[HSE06@PBE] MgO (Fm-3m), (001) surface, 12.5 Å film: electron affinity χ = 1.22 eV; vs observed: MgO (Fm-3m): electron affinity = 1.2 eV
[DFT-PBE] rhombohedral Al3GaN2As2 (R3m), S_N (next to 3 Al and 1 Ga), site fraction 1/8: density of states N(E) averaged over approximately EF ± 0.4 eV = 0.134 states/eV per atom
[DFT-PBEsol] hexagonal InScN2 (P-6m2), neutral N_i, simulation box of 32 atoms: theoretical HOMO-LUMO gap = 0.038 eV
[PET-MAD-S 1.6 (machine-learned potential)] orthorhombic NbTa2C3 (Immm): bulk modulus B0 = 244 GPa
[rev-vdW-DF2] orthorhombic titanium oxybromide (Pmmn), nanosheet, 2 layers thick: electron work function = 5.07 eV
[hybrid DFT (HSE06)] In3GaS4, sheet (remark: doubtful): electron affinity χ = 4.07 eV
[r2SCAN+D3(BJ)] orthorhombic TiZr3Se8 (Pmm2): formation enthalpy = -1.37 eV per atom
[DFT-PBE] cubic boron arsenide: formation enthalpy = -0.02 eV per atom
[DFT (r2SCAN)] alpha-NaAlO2 (R-3m), (11-20) surface, 4.3 Å film: ionization energy = 4.92 eV
[AM05] hexagonal ZnMgSe2 (P63mc): bulk modulus B0 = 50 GPa
[DFT-PBEsol] orthorhombic zirconia(001) surface (Pnma), 4.8 Å slab: mean nearest-neighbour distance = 1.995 angstrom, distance between the top and bottom atomic planes of the slab = 3.345 angstrom, shortest interatomic distance d_min = 1.948 angstrom
[DFT (LDA)] hexagonal titanium disulfide (P63/mmc), nanosheet, 2 layers thick: electron affinity χ = 6.29 eV